Computed values

A15 AuNb3, As incorporated on the Nb sublattice (As_Nb), 1 in 24
functional: SOGGA11
density of electronic states g(E) within roughly 0.4 eV on either side of the Fermi level: 1.056 states/eV per atom

GaZn3Pt4Ca2 (P-4m2, no. 115), neutral Ca vacancy (V_Ca), 30-atom cell
functional: GGA-PBEsol
density of electronic states g(E) within roughly 0.4 eV on either side of the Fermi level: 0.324 states/eV per atom

Zr2Ge (P-62m, no. 189)
functional: r2SCAN+rVV10
density of electronic states g(E) within roughly 0.4 eV on either side of the Fermi level: 0.630 states/eV per atom

Mn4NbZr (F-43m, no. 216)
functional: N12
density of electronic states g(E) within roughly 0.4 eV on either side of the Fermi level: 1.361 states/eV per atom
DOS spin polarization near EF: 12.83 %
largest on-site spin moment: 0.842 μB

Ni2HfGe2 (I4/mmm), neutral Ni vacancy, 25-atom cell
functional: HSE12s
density of electronic states g(E) within roughly 0.4 eV on either side of the Fermi level: 0.369 states/eV per atom

Cu3Rh (I4/mmm, no. 139), Ag incorporated on the Cu sublattice (Ag_Cu) (site 1 of 2), 1 in 24
functional: HSE
density of electronic states g(E) within roughly 0.4 eV on either side of the Fermi level: 0.354 states/eV per atom

Bi4SeS2 (R-3m, no. 166), neutral S-on-Se antisite defect (S_Se), 28-atom cell
functional: rev-vdW-DF2
density of electronic states g(E) within roughly 0.4 eV on either side of the Fermi level: 0.210 states/eV per atom

rock-salt TiC (Fm-3m)
functional: DFT-LDA
density of electronic states g(E) within roughly 0.4 eV on either side of the Fermi level: 0.155 states/eV per atom

Cu6Pd6Y (C2/m, no. 12), Au incorporated on the Pd sublattice (Au_Pd) (site 3 of 3), 1 in 12
functional: r²SCAN
density of electronic states g(E) within roughly 0.4 eV on either side of the Fermi level: 0.318 states/eV per atom

Pd5LaP (P4/mmm, no. 123), Ba incorporated on the La sublattice (Ba_La), 1 in 4
functional: vdW-DF
density of electronic states g(E) within roughly 0.4 eV on either side of the Fermi level: 0.353 states/eV per atom

Sr3Cu4As4 (P-3m1), La substituting for Sr (site 2 of 2), 1 in 9
functional: DFT-LDA
density of electronic states g(E) within roughly 0.4 eV on either side of the Fermi level: 0.362 states/eV per atom

PdNi7 (Fm-3m), neutral Pd-on-Ni antisite (next to 12 Ni), 32-atom cell
functional: GGA-PBEsol
density of electronic states g(E) within roughly 0.4 eV on either side of the Fermi level: 1.498 states/eV per atom
DOS spin polarization near EF: -62.47 %
total magnetization of the cell: 18.65 μB
largest on-site spin moment: 0.732 μB

In5N2As3 (Cm, no. 8), Si incorporated on the N sublattice (Si_N), 1 in 6
functional: GGA-PBEsol
density of electronic states g(E) within roughly 0.4 eV on either side of the Fermi level: 0.194 states/eV per atom

Al2TaC2 (P6_3/mmc, no. 194)
functional: GGA-PBEsol
remark: doubtful: the average over energy may be far from the value at the Fermi level itself, and can even change the other way
density of electronic states g(E) within roughly 0.4 eV on either side of the Fermi level: 0.231 states/eV per atom

CuGaInO4 (Cm, no. 8)
functional: SCAN
density of electronic states g(E) within roughly 0.4 eV on either side of the Fermi level: 0.098 states/eV per atom
DOS spin polarization near EF: -88.06 %
largest on-site spin moment: 0.705 μB

AuAgCu2 (Pmmm)
functional: DFT-LDA
density of electronic states g(E) within roughly 0.4 eV on either side of the Fermi level: 0.268 states/eV per atom

Cu2NiSi (I-4m2, no. 119)
functional: GGA-PBEsol
density of electronic states g(E) within roughly 0.4 eV on either side of the Fermi level: 0.425 states/eV per atom

BiGa2Sr5 (I4/mcm, no. 140)
functional: MGGAC
density of electronic states g(E) within roughly 0.4 eV on either side of the Fermi level: 0.768 states/eV per atom

Ca2MgCu4 (I4/mcm), Cd substituting for Mg, 1 in 4
functional: HSE
density of electronic states g(E) within roughly 0.4 eV on either side of the Fermi level: 0.374 states/eV per atom

CuAl2-type NiTa2 (I4/mcm, no. 140), Li incorporated on the Ni sublattice (Li_Ni), 12.5% Li
functional: MN15-L
density of electronic states g(E) within roughly 0.4 eV on either side of the Fermi level: 0.921 states/eV per atom

Cu4Pt7 (P-1, no. 2), neutral Cu vacancy (V_Cu) (site 1 of 2), 33-atom cell
functional: GGA-PBEsol
density of electronic states g(E) within roughly 0.4 eV on either side of the Fermi level: 0.940 states/eV per atom

La3Te2S (P-3m1, no. 164), neutral La self-interstitial (La_i), 24-atom cell
functional: DFT-LDA
density of electronic states g(E) within roughly 0.4 eV on either side of the Fermi level: 0.661 states/eV per atom

Sn3Rh4As (Pm, no. 6), Pd incorporated on the Rh sublattice (Pd_Rh) (next to 1 As, 2 Rh and 5 Sn), 1 in 16
functional: r²SCAN
density of electronic states g(E) within roughly 0.4 eV on either side of the Fermi level: 0.381 states/eV per atom

NiCo3Ge8 (C2, no. 5), neutral Ge self-interstitial (Ge_i), 36-atom cell
functional: GGA-PBEsol
density of electronic states g(E) within roughly 0.4 eV on either side of the Fermi level: 0.360 states/eV per atom